Compound  Space group  System  Theory  ΔE vs. the undeformed cell [meV atom⁻¹]  Average in-plane normal stress (+ tensile, − compressive) [GPa]
Al3PAs2  P3m1  -1.2% biaxial strain in the (0001) plane  PBE+D3(BJ)  3.473  -2.129